Simulation summary

* HfSiO$_4$ glass, one H2 molecule, closest guest–host pair H···O at 2.26 Å, in one cell's bottleneck, bounded by a ring of 2 Hf, 4 Si and 6 O and centred 1.89 Å from the nearest atom of the glass without the guest: r²SCAN+rVV10 (remark: a learned potential made the glass) jump length across the barrier 5.7 Å, largest net host-atom displacement for the hop across the barrier 0.1 Å, migration energy E$_m$ for that individual jump from its shallower side, computed with coarser settings 0.53 eV, single-hop migration barrier from the deeper site (coarser settings) 0.80 eV
* SiO$_2$ glass, one N2 molecule, diffusion bottleneck of a single cell, in an Si7O7 ring, centered 2.08 Å from the closest atom of the guest-free glass, closest contact d(N–O) = 2.65 Å: r²SCAN+rVV10 (remark: a learned potential made the glass) jump length across the barrier 5.2 Å, largest net host-atom displacement for the hop across the barrier 0.3 Å, migration energy E$_m$ for that individual jump from its shallower side, computed with coarser settings 0.70 eV, single-hop migration barrier from the deeper site (coarser settings) 0.89 eV
* amorphous Si$_{42}$C$_{10}$O$_{64}$ cell representing H-free SiOC with 9 at.% C, one H2O molecule, closest guest–host pair H···O at 2.17 Å, in one cell's bottleneck, bounded by a ring of 14 Si, 2 C and 12 O and centred 2.95 Å from the nearest atom of the glass without the guest: r²SCAN+rVV10 (remark: the glass is a bond-switching model; for the intact gas, which may also react with the glass) jump length across the barrier 3.7 Å, largest net host-atom displacement for the hop across the barrier 0.3 Å, migration energy E$_m$ for that individual jump from its shallower side, computed with coarser settings 0.07 eV, single-hop migration barrier from the deeper site (coarser settings) 0.20 eV
* organosilicate glass (SiCOH) with CH2 as a quarter of its bridges (modelled as Si32C16O48H32), one Xe atom, at one cell's bottleneck, in a ring of 8 Si, 2 C and 6 O atoms, centred 1.61 Å from the nearest atom of the undisturbed glass, closest contact Xe to O 2.93 Å: r²SCAN+rVV10 (remark: the glass is a bond-switching model) jump length across the barrier 7.5 Å, largest net host-atom displacement for the hop across the barrier 0.8 Å, migration energy E$_m$ for that individual jump from its shallower side, computed with coarser settings 1.22 eV, single-hop migration barrier from the deeper site (coarser settings) 1.63 eV